DFT results

Formula	Case	Method	Remark	log10 of the reactive sticking coefficient at 300 °C, neglecting site blocking by the layer
HCOOH* → HCOO* + H* step on ruthenium(10-15) carrying 1.2 preadsorbed 1,3-cyclohexadiene (chd) molecules per nm²	1.69 nm² cell, chd: 1,3-cyclohexadiene	harmonic transition-state theory on RPBE//rev-vdW-DF2	any barrier to entering the layer is left out	-1.4
H2* → 2 H* on F-precovered Mo(110) (10.7 F/nm²)	simulation cell of 1.12 nm² in the surface plane	harmonic transition-state theory on rev-vdW-DF2	this method missed its lab check on clean surfaces' barriers; the layer has a lower arrangement that the search missed; any barrier to entering the layer is left out	-1.8